{"formula": "the reaction Mo((CH3)3CN)2Cl2(g) + 2 Zn(C2H5)2(g) → Mo(s) + 2 Zn(C2H5)Cl(g) + 2 CH3C(CH2)CH3(g) + 2 C2H4(g) + 2 H2(g) + N2(g)", "xc": "r²SCAN+rVV10//rev-vdW-DF2", "remark": "this method missed its lab check, putting depositions too far uphill", "electronic reaction energy [eV]": 3.03, "reaction free energy with each gas at 1 bar (200 °C) [eV]": -1.79, "reaction free energy with each gas at 1 bar (300 °C) [eV]": -2.65, "reaction free energy with each gas at 1 bar (400 °C) [eV]": -3.51}
{"formula": "reaction Ru(Me-amd)2(CO)2(g) → Ru(s) + 2 CH3NC(CH3)NCH2(g) + 2 CO(g) + H2(g)", "case": "Me-amd: N,N'-dimethylacetamidinate", "xc": "r²SCAN+rVV10//rev-vdW-DF2", "remark": "this method missed its lab check, putting depositions too far uphill", "electronic reaction energy [eV]": 5.06, "reaction free energy with each gas at 1 bar (200 °C) [eV]": 1.82, "reaction free energy with each gas at 1 bar (300 °C) [eV]": 1.24, "reaction free energy with each gas at 1 bar (400 °C) [eV]": 0.67}